DFT results

vdW-DF2 predicts that trigonal PbAu2ZnGa (P3m1, trigonal) (remark: doubtful: it relaxed to a cell whose proportions differ from the given one's by over 8%) has an electronic density of states near the Fermi level (within about 0.2 eV) of 0.475 states/eV per atom.
optB86b-vdW gives tetragonal LuOsSi3 (I4mm, tetragonal) an electronic density of states near the Fermi level (within about 0.2 eV) of 0.371 states/eV per atom.
PBEsol+D3(BJ) predicts that In4PN2Sb (P-4m2) has an electronic density of states near the Fermi level (within about 0.2 eV) of 0.253 states/eV per atom.
DFT-PBEsol gives TaNbVN3 (P-6) an electronic density of states near the Fermi level (within about 0.2 eV) of 0.246 states/eV per atom, an arithmetic mean of the Voigt and Reuss shear moduli of 174.6 GPa, a Young's modulus (Voigt–Reuss–Hill average) of 439.8 GPa, an elastic stiffness constant C11 of 516.8 GPa, an elastic stiffness constant C12 of 222.5 GPa and an elastic stiffness constant C13 of 150.4 GPa.